crystal & space group & functional & result \\
\hline
Mn$_{3}$V$_{2}$Si$_{3}$O$_{12}$ & P$\bar{1}$ & r2SCAN+U & O 2p orbital occupancy per atom 5.2; VBM-referenced center of mass of the occupied O 2p partial DOS -4.85 eV \\
KAcCu$_{2}$Sb$_{2}$ & P$\bar{3}$m1 & HSE06 & calculated energy band gap 0.00 eV \\
NaTlGeO$_{4}$ & Pnma & r²SCAN & E$_{form}$ -1.53 eV atom⁻¹ \\
V$_{2}$GaN & R$\bar{3}$m & r²SCAN & V 3d orbital occupancy per atom 3.7; mean energy of the filled vanadium 3d states measured from the Fermi level -2.51 eV; Ga 4s orbital occupancy per atom 1.2; mean energy of the filled gallium 4s states measured from the Fermi level -6.63 eV; Ga 4p orbital occupancy per atom 2.3; mean energy of the filled gallium 4p states measured from the Fermi level -3.49 eV \\
Sn$_{4}$SbTe$_{7}$ & P$\bar{3}$m1 & r2SCAN+rVV10 & electric field gradient V$_{zz}$ at Sb 2.64 ×10²¹ V/m²; (V$_{xx}$ − V$_{yy}$)/V$_{zz}$ at the Sb site 0.00; unsigned quadrupole coupling constant (QCC) of Sb 34.6 MHz; highest NQR transition frequency for Sb 10.4 MHz \\
Mg$_{2}$Pd$_{4}$GaSn & R$\bar{3}$m & r²SCAN & shear modulus 46.0 GPa; tensile modulus 123 GPa; Poisson ratio 0.34; density 8.70 g cm⁻³; bulk modulus of elasticity 129 GPa; elastic anisotropy index Aᵁ 1.1 \\
In$_{2}$Ga$_{3}$As$_{3}$S$_{3}$ & Pmm2 & r2SCAN+rVV10 shifted to the HSE06 gap & index of refraction along a at a wavelength of 589 nm 3.13; index of refraction for b-polarized light (589 nm) 3.14; RI at 589 nm (along c) 3.21 \\
ThGa & Pnma & r²SCAN & magnetic polarization J 0.077 T; spin polarization at the Fermi level -9 % \\
La2Ni3AgAs4 & P-4m2 & r²SCAN & ρλ along the worst axis 34.7 ×10⁻¹⁶ Ω m² \\
Y$_{3}$Sb$_{2}$As & I4/mmm & r2SCAN+rVV10 & ρλ along the worst axis 91.5 ×10⁻¹⁶ Ω m² \\
SbO(PO$_{4}$) & Fddd & r²SCAN & calculated SOC-corrected minimum direct gap 3.35 eV \\
WMoTe$_{3}$Se & P3m1 & r2SCAN+rVV10 & DOS effective mass m$_{d}$* of the conduction band 0.94 m0; conduction band effective density of states N$_{c}$ at 300 K 2.3e+19 cm⁻³; CB1–CB2 separation 0.71 eV; hole effective mass m$_{h}$* 0.83 m0; valence-band density-of-states effective mass 1.3 m0; effective density of states in the valence band at 300 K 3.8e+19 cm⁻³ \\